DFT-HSE06 gives Cs2LuBrF4 in P4/mmm a calculated E_g (direct) of 5.16 eV.
DFT-HSE06 gives Li2UO4 in Pbam a calculated E_g (direct) of 4.07 eV.
DFT-HSE06 predicts that Cd2SeS in Pmc2_1 has a calculated E_g (direct) of 1.79 eV, a density of 5.12 g cm⁻³ and an energy relative to competing phases of 4 meV atom⁻¹.
DFT-HSE06 gives Cd(NH3)2Br2 in C2/m a calculated E_g (direct) of 4.57 eV.
DFT-HSE06 gives SrMg2Se3 in Cmc21 a calculated E_g (direct) of 3.27 eV.
DFT-HSE06 gives In6MoO12 in R-3 a calculated E_g (direct) of 3.72 eV.
DFT-HSE06 gives Pb2SnI2Cl4 in R-3m a calculated E_g (direct) of 3.26 eV.
DFT-r2SCAN gives Si3P2 in C2/m a calculated E_g (direct) of 0.15 eV.
DFT-HSE06 predicts that CsNbO3 in P2_1/c has a calculated E_g (direct) of 5.09 eV.
DFT-HSE06 predicts that Na2POS2 in C2/m has a calculated E_g (direct) of 4.29 eV.
DFT-HSE06 predicts that LiCaAl3N4 in I4_1/a has a calculated E_g (direct) of 4.56 eV.
DFT-HSE06 predicts that NaZnP in P4/nmm has a calculated E_g (direct) of 1.73 eV, a density of 3.50 g cm⁻³ and an energy relative to competing phases of -83 meV atom⁻¹.